Computed values

formula & space group & system & functional & remark & result \\
\hline
CaLa$_2$SnO$_6$ & R-3, rhombohedral & - & hybrid DFT (HSE06) & - & net spin moment 0.00 Bohr magnetons per atom \\
Ag$_2$HgSiSeS$_3$ & Cm, monoclinic & - & DFT (r2SCAN) & - & net spin moment 0.00 Bohr magnetons per atom \\
Mo$_3$Si$_4$ & I4/mmm, tetragonal & (001) surface plane & DFT (r2SCAN) & - & γ$_{surf}$ 1.54 J/m2 \\
rhombohedral Mg2MnO6W & R3 & - & r²SCAN+U & - & net spin moment 0.00 Bohr magnetons per atom \\
Zr$_2$ON$_2$ & C2/m, monoclinic & (20-1) surface plane & DFT (r2SCAN) & - & γ$_{surf}$ 1.22 J/m2 \\
La3CuSiS7 & P63 & (10-11) surface & DFT (r2SCAN) & - & γ$_{surf}$ 0.76 J/m2 \\
Pr$_2$CoC & Cmcm, orthorhombic & double counting: fixed, bands: r2scan, kelvin: 600 & r²SCAN+DMFT at 600 K with a fixed double counting, paramagnetic & 4f levels left out; 4f moments left out & band gap of the paramagnetic state from DMFT 0.0 eV; long-time μ$_{loc}$ (DMFT) 0.48 Bohr magnetons; instantaneous local moment from dynamical mean-field theory 1.467 Bohr magnetons \\
Co2(PO4)(OH) & Pnnm & - & r²SCAN+U+rVV10 & - & G 41 GPa; Young's modulus 107 GPa \\
ordered Hg$_{0.5}$Cd$_{0.5}$Te$_{0.25}$Se$_{0.75}$ & C2, monoclinic & - & QSGW & - & theoretical E$_g$ 0.97 eV \\
SrReO$_4$ & Pbcn, orthorhombic & - & DFT (r2SCAN) & - & mean atomic volume 15.1 Å3/atom \\
Ti$_2$S$_3$ & C2/m, monoclinic & no spin & DFT (r2SCAN) & - & formation energy -1.62 eV/atom \\
ordered CdSnSb$_{1.5}$P$_{0.5}$ & C2, monoclinic & (001) surface plane & r²SCAN+rVV10 & - & γ$_{surf}$ 0.57 J/m2 \\
Fe$_5$Ir$_3$ & Cmmm, orthorhombic & (201) surface plane & DFT (r2SCAN) & - & γ$_{surf}$ 2.67 J/m2 \\
AuGa & Pnma, orthorhombic & (100) surface plane & DFT (r2SCAN) & - & γ$_{surf}$ 0.92 J/m2 \\
Ba$_2$Ta$_2$O$_7$ & Fd-3m, cubic & - & DFT (r2SCAN) & - & mean atomic volume 14.7 Å3/atom \\
Cr$_3$GeC & Cmcm, orthorhombic & - & r²SCAN+DMFT at 600 K with a fixed double counting & - & minimum of the magnetic-ion character at the VBM and at the CBM (DMFT, 0 if gapless or if the gap is set by a wide band) 0.00 % \\
BaSrF4 & I41/amd & - & DFT (r2SCAN) & - & theoretical E$_g$ 7.39 eV \\
BeSiAsP & Cc & - & diffusion Monte Carlo on cohesion (with LDA's fixed nodes, against r²SCAN) & - & ΔE$_{coh}$ (DMC − DFT) -0.10 eV/atom \\
Mg$_2$CdO$_3$ & P-3m1, trigonal & (10-12) surface plane & DFT (r2SCAN) & - & γ$_{surf}$ 0.88 J/m2 \\
Fe$_5$B & P-6m2, hexagonal & - & DFT (r2SCAN) & - & mean atomic volume 11.1 Å3/atom \\
BaCa2O3 & P-3m1 & (10-12) surface & DFT (r2SCAN) & - & IP 3.72 eV \\
Mg4TeSe3 & Pmn21 & - & r²SCAN+rVV10 & - & bulk modulus B$_0$ 47 GPa \\
TiAsTe & Immm, orthorhombic & - & DFT (r2SCAN) & - & bulk modulus B$_0$ 87 GPa \\
ZrNi4Sn & F-43m & - & r²SCAN+DMFT at 600 K with a fixed double counting, paramagnetic & - & band gap of the paramagnetic state from DMFT 0.0 eV; DFT+DMFT mass enhancement factor 1.38; instantaneous local moment from dynamical mean-field theory 1 Bohr magnetons; long-time μ$_{loc}$ (DMFT) 0.11 Bohr magnetons \\